First-principles data

Q: What does DFT-HSE06 give for NaSe (#12) (fixed NaS cell)?
A: The nearest-neighbor distance averaged over all atoms is 2.606 Å and the average distance from the Se site to its first coordination shell is 2.369 Å.

Q: What does DFT-r2SCAN give for TaZrC (#156) (fixed HfZrC cell)?
A: The nearest-neighbor distance averaged over all atoms is 2.277 Å and the mean distance d_avg of the 3 nearest atoms from the Ta site is 2.229 Å.

Q: What does DFT-r2SCAN give for Ba3SrCaO5 (Cm) (remark: doubtful: two programs disagree under PBEsol)?
A: The nearest-neighbor distance averaged over all atoms is 2.527 Å.

Task: estimate the DFT-r2SCAN result for HfPd6Zn (#123) (+1.5% (001) biaxial strain, out-of-plane dimension fixed).
Answer: nearest-neighbor distance averaged over all atoms 2.788 Å, minimum first-shell distance around Hf 2.814 Å and largest Hf–ligand distance in the first coordination shell 2.831 Å